First-principles data

[r2SCAN+rVV10] LaLuO3 perovskite, (111)-oriented film under 0% biaxial strain, Pnma phase (remark: not checked against measurements): mean bond length of La = 2.475 Å, shortest bond of La = 2.371 Å, effective coordination number of La = 5.7, largest displacement of La from its ideal site = 0.28 Å, mean bond length of Lu = 2.183 Å, shortest bond of Lu = 2.169 Å